Computed values

r2SCAN meta-GGA predicts that tetragonal MnPd$_{14}$V in P4/mmm, no. 123 has a saturation magnetization of 0.25 T and a spin polarization at the Fermi level of -46 %.